{"formula": "3R-copper gallium oxide", "xc": "BLYP", "remark": "the highest of several in any direction", "LO phonon at Γ [cm⁻¹]": 682}
{"formula": "perovskite lanthanum rhodate", "experiment": "a = 3.94 Å (perovskite, only a listed, on the paper's own axes)", "xc": "r2SCAN+D3", "lattice constant a [Å]": 5.728, "lattice constant b [Å]": 7.883, "lattice constant c [Å]": 5.502}
{"formula": "orthorhombic neodymium scandate (NdScO3)", "sg": "Pnma", "xc": "HSEsol", "isotropic shear modulus [GPa]": 93.2, "isotropic Young's modulus [GPa]": 239, "isotropic Poisson's ratio": 0.284, "elastic constant C11 [GPa]": 306, "elastic constant C12 [GPa]": 123, "elastic constant C13 [GPa]": 140}
{"formula": "SiI4", "sg": "Pa-3", "experiment": "a = 11.9 Å (cubic, DI_1 type, single crystal)", "xc": "r2SCAN+rVV10", "lattice constant a [Å]": 11.850}